Calculated properties

Al3AsO12P2 (space group C2, monoclinic) by r²SCAN (remark: doubtful: it includes the strain energy of another functional's geometry) -> energy of mixing from AlAsO4 and AlPO4 in the P3121 structure 0.939 meV/atom
(0001) corundum-type Ga2O3 surface, t_film = 9.0 Å by HSE06@PBE -> ionization energy 8.2 eV